rev-vdW-DF2 gives bond cleavage in TaCl3* yielding TaCl2* + Cl* on ε-TaN(10-11) terminated by N atoms (remark: this method missed its lab check) an activation energy from the adsorbed reactant of 0.24 eV and a saddle-point energy with respect to the gaseous reactant of -5.44 eV. rev-vdW-DF2 predicts that the reaction SiF3CH3* → SiF2CH3* + F* on Ni-terminated δ-Ni2Si(100) (axes b < a < c) (remark: this method missed its lab check; the saddle is mainly another motion than the bond's breaking) has an activation energy from the adsorbed reactant of 1.06 eV and a saddle-point energy with respect to the gaseous reactant of 0.64 eV. RPBE//rev-vdW-DF2 gives the reaction Ru(tmm)(CO)* → Ru(tmm)* + CO* on Ru(0001) (tmm: trimethylenemethane) an activation energy from the adsorbed reactant of 0.44 eV. r2SCAN+rVV10//rev-vdW-DF2 predicts that the formation of atomic silicon and hexafluoroacetylacetonate from SiOC(CF3)(CHC(CF3)(O)) on Ir(211) (all species adsorbed) (hfac: hexafluoroacetylacetonate) (remark: the same calculation in rev-vdW-DF2 missed its lab check) has an activation energy from the adsorbed reactant of 1.44 eV. rev-vdW-DF2 gives the reaction MoCl* → Mo* + Cl* on Mo/Si-terminated tetragonal MoSi2(110) (remark: this method missed its lab check) an activation energy from the adsorbed reactant of 0.84 eV. RPBE//rev-vdW-DF2 gives the elementary step SiI2CH3* + * → SiICH3* + I* on Cu(111) (remark: the saddle is mainly another motion than the bond's breaking; further bonds break past the saddle; the top lies below the separated reactants or products) an activation energy from the adsorbed reactant of 0.37 eV. r2SCAN+rVV10//rev-vdW-DF2 gives the reaction SiH3Cl* → SiH3* + Cl* on Si-terminated ZrSi2(021) (axes c < a < b) (remark: the same calculation in rev-vdW-DF2 missed its lab check; DFT didn't follow the whole path) an activation energy from the adsorbed reactant of 0.15 eV and a saddle-point energy with respect to the gaseous reactant of -0.35 eV. optB88-vdW//rev-vdW-DF2 gives Cl atom transfer from adsorbed SiHCl to the Si-terminated TaSi2(10-12) surface, leaving SiH* (remark: the same calculation in rev-vdW-DF2 missed its lab check) an activation energy from the adsorbed reactant of 0.58 eV. RPBE//rev-vdW-DF2 predicts that F atom transfer from adsorbed SiClF3 to the Si-terminated NiSi2(111) surface, leaving SiClF2* (remark: the reactant is unbound in this method, so this means little) has an activation energy from the adsorbed reactant of 1.25 eV. RPBE//rev-vdW-DF2 gives CH2C(O)O* → CH2* + CO2* on Mo(111) an activation energy from the adsorbed reactant of 1.27 eV. RPBE//rev-vdW-DF2 gives the reaction CH3CCHC(CH3)O* → CH3CCHCCH3* + O* on Al-terminated θ-CuAl2(001) an activation energy from the adsorbed reactant of 0.32 eV. rev-vdW-DF2 gives the reaction Al(C2H5)2F(a) → Al(C2H5)2(a) + F(a) on Al-terminated γ-TiAl(110) (remark: this method missed its lab check; a reactant or product has no intact minimum) an activation energy from the adsorbed reactant of 0.50 eV and a saddle-point energy with respect to the gaseous reactant of -1.09 eV. r2SCAN+rVV10//rev-vdW-DF2 gives the conversion of adsorbed Hf(NH3)Cl4 to adsorbed Hf(HCl)(NH2)Cl3 on the Hf/N-terminated HfN(100) surface (remark: the same calculation in rev-vdW-DF2 missed its lab check; the program warned about an electronic state) an activation energy from the adsorbed reactant of 1.73 eV. r2SCAN+rVV10//rev-vdW-DF2 predicts that the elementary step CHCHCHC* + * → CCHCHC* + H* on Co(0001) (remark: the same calculation in rev-vdW-DF2 missed its lab check; its magnetic state may differ from rev-vdW-DF2's) has an activation energy from the adsorbed reactant of 0.59 eV. optB88-vdW//rev-vdW-DF2 gives the reaction CHNH* → CNH* + H* on Al-terminated Al3Ti(110) (remark: the same calculation in rev-vdW-DF2 missed its lab check) an activation energy from the adsorbed reactant of 1.06 eV. optB88-vdW//rev-vdW-DF2 gives the elementary step Al(CH3)2Cl* → Al(CH3)2* + Cl* at the Al/Ni-terminated (110) surface of NiAl (remark: the same calculation in rev-vdW-DF2 missed its lab check; the saddle has no imaginary mode on a rigid slab) an activation energy from the adsorbed reactant of 0.27 eV and a saddle-point energy with respect to the gaseous reactant of -0.95 eV.